Computed values

compound & space group & system & method & remark & result \\
\hline
(10$\bar{1}$1)-oriented W$_{7}$Ni$_{6}$ surface & R$\bar{3}$m & 12.2 Å film & PET-OMat-S (machine-learned potential) & - & surface energy 2.99 J/m² \\
Ga$_{3}$Al$_{4}$P$_{7}$ & R3 & Al$_\text{i}$ (q = 0) center, 28-atom cell, from the pure elements & DFT-LDA & doubtful: it includes the strain energy of another functional's geometry & formation energy 3.48 eV \\
(110)-oriented Nb$_{2}$VMo surface & Fm$\bar{3}$m & 6.7 Å film & DFT (r2SCAN) & - & mean distance to the nearest neighbour 2.719 Å; distance between the film's outermost nuclei 4.467 Å; shortest distance between two atoms 2.691 Å \\
(0001)-oriented HfPd$_{3}$ surface & R$\bar{3}$m & 11.5 Å film & TM & - & density of states within about 0.2 eV of the Fermi level 0.257 states/eV per atom \\
Mn$_{6}$ZnGeN$_{2}$ & P4/mmm & - & HSEsol & - & largest spin moment on one atom 3.543 μB \\
(10$\bar{1}$1)-oriented CoNi surface & P$\bar{3}$m1 & 4.1 Å film & DFT (PBEsol) & - & surface energy 3.03 J/m² \\
Al$_{5}$As$_{4}$Bi & I$\bar{4}$ & - & hybrid DFT (HSE06) & doubtful & electron effective mass 0.31 electron masses \\
CdGeTeO6 & P312 & (11-20) surface, 10.1 Å film & mBEEF & doubtful: it includes the strain energy of another functional's geometry & surface energy 1.32 J/m² \\
(0001)-oriented Sc$_{4}$Ir$_{2}$Si surface & R$\bar{3}$m & 14.6 Å film & vdW-DF-cx & - & work function 1.92 eV \\
Ta$_{3}$TiC$_{2}$Sn$_{2}$ & P3m1 & - & DFT (PBEsol) & - & elastic constant C33 272.1 GPa; elastic constant C44 109.0 GPa; Poisson's ratio (Hill average) 0.292; longitudinal speed of sound in a polycrystal 4.673 km/s; transverse speed of sound in a polycrystal 2.533 km/s; elastic Debye temperature 339.8 K \\
strontium indium oxide & Fd$\bar{3}$m & - & MACE-MPA-0 (machine-learned potential) & - & longitudinal speed of sound in a polycrystal 5.140 km/s; transverse speed of sound in a polycrystal 2.320 km/s; elastic Debye temperature 310.7 K \\
ordered W$_{0.75}$Mo$_{0.25}$N & Pmn2$_{1}$ & B$_\text{i}$ (q = 0) center, 32-atom cell & HSEsol & - & density of states within about 0.4 eV of the Fermi level 0.316 states/eV per atom \\
Heusler HfNi$_{2}$Al & - & - & DFT (r2SCAN) & - & density of states within about 0.2 eV of the Fermi level 0.672 states/eV per atom; mean Fermi velocity 3.967 10⁵ m/s \\
ordered Hf$_{0.6}$Ti$_{0.4}$C & Immm & - & DFT (r2SCAN) & - & volume 11.6 Å³ per atom \\
Hf$_{3}$Zn$_{3}$N & Fd$\bar{3}$m & Sr$_\text{Hf}$ center, 1 in 12 & HISS & doubtful: the average over energy may be far from the value at the Fermi level itself, and can even change the other way & density of states within about 0.4 eV of the Fermi level 0.432 states/eV per atom \\
W$_{3}$Mo$_{3}$RuIr & R3 & Ru$_\text{Ir}$ (q = 0) center, 32-atom cell & AM05 & - & density of states within about 0.4 eV of the Fermi level 1.016 states/eV per atom \\